{"compound": "α-cristobalite SiO2(101) with 4.9 single silanols per nm²", "system": "reaction O-SiHCl2* + H2O → O-SiHCl(OH)* + HCl (co-reactant's ligand exchange; following O-H* + SiHCl3 → O-SiHCl2* + HCl; the grafted Si is bonded to one O of the surface), 1.63 nm² cell", "method": "transition-state theory on r²SCAN+rVV10", "remark": "this method missed its lab check on barriers", "log10[k(300 °C)/s⁻¹], starting from the adsorbed state": 8.3, "log10[k(400 °C)/s⁻¹], starting from the adsorbed state": 8.9}
{"compound": "β-Si3N4(0001) slab with 6.0 NH2 and 6.0 NH surface sites per nm²", "system": "reaction N-H* + B(OMe)3 → N-B(OMe)2* + MeOH (first ligand exchange), simulation box cross-sectional area: 1.50 nm2", "method": "transition-state theory on HSE06-D3(BJ)//r²SCAN+rVV10 with a ωB97M-V cluster correction", "remark": "r2SCAN+rVV10 missed its lab check on barriers", "base-10 log of the elementary-step rate constant, in s⁻¹, from the adsorbed initial state at 100 °C": -4.1, "base-10 log of the elementary-step rate constant, in s⁻¹, from the adsorbed initial state at 200 °C": -0.8, "base-10 log of the elementary-step rate constant, in s⁻¹, from the adsorbed initial state at 300 °C": 1.4, "base-10 log of the elementary-step rate constant, in s⁻¹, from the adsorbed initial state at 400 °C": 2.9}
{"compound": "hydroxylated α-Al2O3(0001) with 15.3 bridging OH per nm²", "system": "reaction O-H* + (O)2SiH2* → (O)3SiH* + H2 (later ligand exchange; following O-H* + SiH2Cl2 → O-SiH2Cl* + HCl and then O-H* + O-SiH2Cl* → (O)2SiH2* + HCl; the grafted Si is bonded to two O of the surface), simulation box cross-sectional area: 1.37 nm2", "method": "transition-state theory on RPBE//r²SCAN+rVV10", "remark": "r2SCAN+rVV10 missed its lab check on barriers", "log₁₀ k at 100 °C (barrier crossing, k in s⁻¹)": -3.6, "log₁₀ k at 200 °C (barrier crossing, k in s⁻¹)": -0.2, "log₁₀ k at 300 °C (barrier crossing, k in s⁻¹)": 2.1, "log₁₀ k at 400 °C (barrier crossing, k in s⁻¹)": 3.6}
{"compound": "clean AlN(000-1) (2×2) Al-adatom surface", "system": "reaction AlCl3(g) → AlCl2* + Cl* (dissociative adsorption; AlCl2 goes to the N rest atom and Cl to the Al adatom) at an adatom and the nearest rest atom (bare Al and bare N), simulation box cross-sectional area: 1.00 nm2", "method": "transition-state theory on HSE06-D3(BJ)//r²SCAN+rVV10", "remark": "r2SCAN+rVV10 missed its lab check on barriers", "base-10 log of the elementary-step rate constant, in s⁻¹, from the adsorbed initial state at 1100 °C": 11.4, "base-10 log of the elementary-step rate constant, in s⁻¹, from the adsorbed initial state at 1350 °C": 11.7, "base-10 log of the elementary-step rate constant, in s⁻¹, from the adsorbed initial state at 1600 °C": 11.9}
{"compound": "H/Si(100)-(2×1) with one H at each end of every dimer", "system": "reaction Si-H* + Y(MeCp)3 → Si-Y(MeCp)2* + MeCpH (ligand exchange on a hydrogen-ended surface), simulation box cross-sectional area: 1.18 nm2", "method": "transition-state theory on HSE06-D3(BJ)//r²SCAN+rVV10", "remark": "not checked against measurements; the products lie above the transition state", "base-10 log of the elementary-step rate constant, in s⁻¹, from the adsorbed initial state at 100 °C": -1.9, "base-10 log of the elementary-step rate constant, in s⁻¹, from the adsorbed initial state at 200 °C": 1.1, "base-10 log of the elementary-step rate constant, in s⁻¹, from the adsorbed initial state at 300 °C": 2.9, "base-10 log of the elementary-step rate constant, in s⁻¹, from the adsorbed initial state at 400 °C": 4.3}
{"compound": "OH-covered a-HfO2 with 6.7 OH nm⁻²", "system": "reaction O-AlMe2* + H2O → O-AlMe(OH)* + CH4 (co-reactant's ligand exchange; following O-H* + AlMe3 → O-AlMe2* + CH4; the grafted Al is bonded to one O and one OH of the surface), slab model with a 1.19 nm² lateral cell", "method": "transition-state theory on rev-vdW-DF2//r²SCAN+rVV10", "remark": "r2SCAN+rVV10 missed its lab check on barriers; a higher saddle may lie on the way; one patch of a glass that a learned potential made; the barrier may be largely the molecule's release from another site", "log10[k(300 °C)/s⁻¹], starting from the adsorbed state": 6.0, "log10[k(400 °C)/s⁻¹], starting from the adsorbed state": 7.0}
{"compound": "otherwise hydrogen-terminated Ge(001) 2x1 surface", "system": "reaction GeH2* → Ge* + H2(g) (elimination from an adsorbed fragment; the group's H leaves with one of its own H atoms) bridging neighbouring atoms of two dimers in one row (Ge and Ge), slab model with a 2.56 nm² lateral cell", "method": "transition-state theory on RPBE//r²SCAN+rVV10", "remark": "not checked against measurements", "log10 k (k in s⁻¹) at 300 °C": 1.5, "log10 k (k in s⁻¹) at 400 °C": 3.3, "log10 k (k in s⁻¹) at 500 °C": 4.7}
{"compound": "uncovered MgO(100) surface", "system": "reaction Si2Cl6 → SiCl3* + SiCl3* (dissociative adsorption; SiCl3 = trichlorosilyl), slab model with a 1.41 nm² lateral cell", "method": "transition-state theory on ωB97M-V//r²SCAN+rVV10", "remark": "r2SCAN+rVV10 missed its lab check on barriers", "log₁₀ of the first-order rate constant for crossing the barrier from the start of the path, in s⁻¹, at 100 °C": 2.5, "log₁₀ of the first-order rate constant for crossing the barrier from the start of the path, in s⁻¹, at 200 °C": 4.6, "log₁₀ of the first-order rate constant for crossing the barrier from the start of the path, in s⁻¹, at 300 °C": 5.9, "log₁₀ of the first-order rate constant for crossing the barrier from the start of the path, in s⁻¹, at 400 °C": 6.8}
{"compound": "bare Pt(111)", "system": "reaction Co(C5H5)(CO)* → Co(C5H5)* + CO* (further dissociation; following CoCp(CO)2 → Co(C5H5)(CO)* + CO*; the grafted Co is bonded to three Pt of the surface), 1.07 nm² cell", "method": "transition-state theory on rev-vdW-DF2//r²SCAN+rVV10", "remark": "not checked against measurements; its electronic state is in doubt", "log₁₀ of the first-order rate constant for crossing the barrier from the start of the path, in s⁻¹, at 100 °C": 8.2, "log₁₀ of the first-order rate constant for crossing the barrier from the start of the path, in s⁻¹, at 200 °C": 9.2, "log₁₀ of the first-order rate constant for crossing the barrier from the start of the path, in s⁻¹, at 300 °C": 9.9, "log₁₀ of the first-order rate constant for crossing the barrier from the start of the path, in s⁻¹, at 400 °C": 10.4}